Simulation summary

Formula; Space group; System; Theory; Lattice thermal conductivity at 300 K, averaged over x, y and z [W/m-K]; Lattice thermal conductivity κ⊥ (normal to c) at 300 K [W/m-K]; Mean phonon thermal conductivity κph at 300 K, excluding phonon-isotope scattering [W/m-K]
Ga2Al3N5; I4/mmm; +3.6% [110]/[001] shear strain; PET-MAD-S 1.6 (machine-learned potential); 16.87; 18.78; 16.94
GaAl2As2Sb; I-4m2; P = 1.5 GPa; PET-OMat-S (machine-learned potential); 27.28; 30.27; 27.66